First-principles data

crystal & symmetry & case & method & result & expt. \\
\hline
tetragonal Hg1 S3 Se2 Zn4 & I$\bar{4}$m2 & - & GGA-PBEsol & ρ 5.508 g/cm^3; average nearest-neighbor distance 2.388 Å; lattice parameter a 3.921 Å; unit-cell parameter c 28.09 Å; mean distance between the mercury site and the 4 closest atoms 2.626 Å & - \\
tetragonal Ce4 Cu1 In3 & P4/mmm & - & r2SCAN meta-GGA & ρ 8.172 g/cm^3; average nearest-neighbor distance 3.168 Å; lattice parameter a 3.258 Å; unit-cell parameter c 18.54 Å; mean first-shell distance at the Ce site 3.292 Å & - \\
rhombohedral Cd5 Hg3 Se6 Te2 & R3m & - & r2SCAN meta-GGA & ρ 6.415 g/cm^3; average nearest-neighbor distance 2.690 Å; lattice parameter a 4.428 Å; unit-cell parameter c 86.58 Å; mean distance between the mercury site and the 4 closest atoms 2.705 Å & - \\
orthorhombic Ba1 Ga2 Ge1 Zn1 & F222 & F222 order & r2SCAN meta-GGA & ρ 6.206 g/cm^3; average nearest-neighbor distance 2.792 Å; lattice parameter a 6.493 Å; lattice constant b 10.54 Å; unit-cell parameter c 19.45 Å & - \\
hexagonal HgO & - & - & rev-vdW-DF2 & ρ 10.81 g/cm^3 & density = 11.14 g/cm³ (trigonal) \\
AgBC4N4 & P-43m & -1.6% uniaxial strain along [001] & HSE06 hybrid DFT & ρ 1.915 g/cm^3; average nearest-neighbor distance 1.306 Å; shortest C–X distance (X in the first shell) 1.151 Å; largest C–ligand distance in the first coordination shell 1.151 Å; mean transverse normal strain 0.741 % & unstrained AgBC4N4 (cubic, P-43m): density = 1.964 g/cm³ (X-ray density) \\
monoclinic Co2 Hf1 Si6 Ti1 Zr2 & Cm & - & GGA-PBEsol & ρ 6.351 g/cm^3; average nearest-neighbor distance 2.556 Å; lattice parameter a 7.382 Å; lattice constant b 7.340 Å; unit-cell parameter c 6.959 Å; cell angle beta (conventional cell) 105.4 ° & - \\
tetragonal Pb1 Te4 Zn3 & I$\bar{4}$2m & - & GGA-PBEsol & ρ 5.940 g/cm^3; average nearest-neighbor distance 2.698 Å; lattice parameter a 6.383 Å; unit-cell parameter c 12.54 Å; mean distance between the lead site and the 4 closest atoms 3.072 Å & - \\
trigonal Se5 Sn3 Te3 V1 & P3m1 & - & rVV10 & ρ 5.888 g/cm^3; average nearest-neighbor distance 2.790 Å; lattice parameter a 3.946 Å; unit-cell parameter c 24.78 Å; mean distance between the tin site and the 6 closest atoms 2.857 Å & - \\
orthorhombic La2 Pt3 Zn3 & Amm2 & - & r2SCAN meta-GGA & ρ 10.85 g/cm^3; average nearest-neighbor distance 2.720 Å; lattice parameter a 4.495 Å; lattice constant b 5.959 Å; unit-cell parameter c 12.10 Å; mean first-shell distance at the Zn site 2.823 Å & - \\
monoclinic Ga2 Ge1 Mn2 Y2 & C2/m & - & r2SCAN meta-GGA & ρ 6.352 g/cm^3; average nearest-neighbor distance 2.485 Å; lattice parameter a 11.10 Å; lattice constant b 3.936 Å; unit-cell parameter c 7.525 Å; cell angle beta (conventional cell) 127.4 ° & - \\
tetragonal In1 Rh2 Ti2 & P4/mbm & - & r2SCAN meta-GGA & ρ 8.474 g/cm^3; average nearest-neighbor distance 2.664 Å; lattice parameter a 7.378 Å; unit-cell parameter c 2.998 Å; mean distance between the rhodium site and the 11 closest atoms 2.760 Å & - \\